Simulation summary

| Formula | System | Method | Remark | Ea from an intermediate [eV] | Relative TS energy (separated reactants = 0) [eV] | Reverse barrier from an intermediate [eV] | Effective barrier (largest energy rise from an earlier to a later state along the pathway, including desorption) [eV] |
|---|---|---|---|---|---|---|---|
| a-SiO₂ with F at an areal density of 4.1 × 10¹⁴ cm⁻² | etch step (*O)2SiF2 + HF(g) + NH3(g) → (*O)SiF3 + *OH + NH3(g) (HF breaking the Si-O back bond, with NH3 as the proton's relay; once the site has reacted with 1 HF), reacting Si: initial d(Si-F) = 1.56, 1.57 Å, d(Si-O) = 1.60, 1.60 Å, 1.60 Å bond broken, 1.45 nm² supercell | r2SCAN+rVV10 | this method missed its lab check on barriers; one patch of a glass that a learned potential made; one site of one small amorphous model; the surface is metastable, as it has a lower form | 0.32 | -1.23 | 0.42 | 0.92 |